First-principles data

Formula	System	Theory	Remark	Result
(100) surface of HfF4	ligand transfer F* + AlCl(CH3)2 → Cl* + AlF(CH3)2, which hands Cl to a top Hf atom (originally bonded to 6 F), 1.52 nm² slab cell	r²SCAN+rVV10	-	r(Cl-Hf) at the TS, bond formed 2.42 Å; r(Al-F) at the TS, bond formed 1.81 Å; Al-Cl separation at the saddle point (bond broken in the reaction) 2.73 Å; F-Hf separation at the saddle point (bond broken in the reaction) 2.12 Å; lower bound on the magnitude of the transition-state imaginary frequency 114 cm-1
amorphous HfO2 with 6.7 F per nm²	ligand transfer F* + SnCl4 → Cl* + SnFCl3, which hands Cl to a top Hf atom (originally bonded to 5 F and 1 O), 1.19 nm² cell	r²SCAN+rVV10	one patch of a glass that a learned potential made; the surface is metastable, as it has a lower form	r(Cl-Hf) at the TS, bond formed 2.48 Å; r(Sn-F) at the TS, bond formed 1.99 Å; Sn-Cl separation at the saddle point (bond broken in the reaction) 3.06 Å; F-Hf separation at the saddle point (bond broken in the reaction) 2.28 Å; lower bound on the magnitude of the transition-state imaginary frequency 68 cm-1